DFT results

At the r²SCAN+rVV10 level, S-site Ge in 2H-NbS2 (P6_3/mmc) (1 out of 16) shows a density of states within about 0.4 eV of the Fermi energy of 0.493 states/eV per atom. According to HSEsol, a neutral vacancy on the Au sublattice (site 2 of 3) in Au5Hf (C2/m) (36 atoms per supercell) has a density of states within about 0.4 eV of the Fermi energy of 0.354 states/eV per atom. According to BEEF-vdW, Ta-site Li in β-Ta2N (1 out of 18) has a density of states within about 0.4 eV of the Fermi energy of 0.334 states/eV per atom. At the r2SCAN level, Nb6Pd3S17Br (Cm) shows a density of states within about 0.4 eV of the Fermi energy of 0.169 states/eV per atom. At the r²SCAN+rVV10 level, Co-site Sn in CaF2-type CoSi2 (1 out of 8) shows a density of states within about 0.4 eV of the Fermi energy of 0.199 states/eV per atom. At the GAM level, HfNi2ZnAl4 (I4/mmm) shows a density of states within about 0.4 eV of the Fermi energy of 0.376 states/eV per atom. According to r2SCAN, Ir substituting for Co (site 1 of 3) in Rh2Co5 (R-3m) (20% Ir) has a density of states within about 0.4 eV of the Fermi energy of 1.066 states/eV per atom, a spin polarization near the Fermi level of -42.08 %, a total spin moment per cell of 8.941 μ_B and a highest spin magnetic moment among all atomic sites of 2.082 μ_B. According to AM05, a neutral vacancy on the Y sublattice (site 1 of 2) in HfY2CaAs4 (P2/m) (32 atoms per supercell) has a density of states within about 0.4 eV of the Fermi energy of 0.308 states/eV per atom.